compound	space group	functional	lowest Γ-point phonon frequency excluding acoustic modes (imaginary reported as negative) [cm-1]
monoclinic C3H3IN2O3	No. 11	r²SCAN+D3(BJ)	34.26
trigonal Ru6Rh4CuNi	No. 156	PET-OMat-S (machine-learned potential)	30.72